Calculated properties

compound & symmetry & case & method & remark & result \\
\hline
B$_{2}$Ta$_{3}$ & P4/mbm, #127 & iron-on-tantalum substitution (12-fold site), 1 in every 18 substituted & r²SCAN & - & substitution energy 0.67 eV \\
B$_{2}$Ba$_{2}$O$_{6}$Sr & R$\bar{3}$m, #166 & - & r²SCAN0 & - & computed max. energy gap near E$_{F}$ 6.194 eV; computed HOMO-LUMO gap 6.194 eV \\
(101) MnNi$_{2}$ surface & I4$_{1}$/amd, #141 & thickness t = 10.4 Å & GGA-PBEsol & - & specific surface energy 2.63 J/m^2 \\
Pt2NiAgAl6 & P3m1 & - & HSE & doubtful: it includes the strain energy of another functional's geometry & enthalpy of formation -0.75 eV per atom \\
MoVSe4 & Pm & - & rev-vdW-DF2 & - & enthalpy of formation -0.68 eV per atom \\
InIr$_{4}$Y$_{5}$ & P4/mmm, #123 & - & rev-vdW-DF2 & doubtful & average DOS within approximately ±0.2 eV of the Fermi level 0.468 states/eV per atom \\
ZrTiSi & - & (001) film, about 7 Å thick (on the ordered crystal's own axes), with Hf for the outermost Zr & LDA & - & work function 3.65 eV \\
CdO$_{6}$Sr$_{2}$Te & C2/m, #12 & - & r²SCAN & - & electron effective mass 0.38 m₀ \\